First-principles data

Ti2TaMo6 (space group C2/m), (100) surface plane, slab thickness = 7.7 Å by r2SCAN -> mean nearest-neighbour distance 2.594 Å, height difference between the highest and lowest nuclei in the film 6.182 Å, separation of the closest pair of atoms 2.516 Å
A15 Mo3Ge (space group Pm-3n), Sb substituting for Ge, 1 in 8 by HSE06 -> substitution energy E_sub 1.12 eV
γ-H4NBr (space group P4/nmm), sheet, 2 layers by HSE06+D3 -> average electron effective mass 0.44 m_e
Ru2PtNiAl4 (space group P4mm), Pd_Ru (14-fold site), 1/8 substitution by r2SCAN (remark: doubtful) -> DOS within ~0.4 eV of E_F 0.342 states/eV per atom
Heusler TaNi2Al, (110) surface plane, slab thickness = 8.4 Å by EAM (force field) -> specific surface energy 1.61 J/m2
CsAgCl2, (001)-oriented film, approximately 11 Å thick, with Au on the outermost Ag sites by optB88-vdW -> E_vac − E_VBM 5.44 eV
Ti3Rh4Au (space group R-3m), V_Au (q = 0), 32-atom supercell, referenced to the pure elements by r2SCAN+SOC (remark: doubtful: it includes the strain energy of another functional's geometry) -> energy of formation 1.59 eV
Ba3Sn2 (space group P43212), (100) surface plane, slab thickness = 13.1 Å by vdW-DF3-opt1 -> calculated VBM–CBM gap 0.00 eV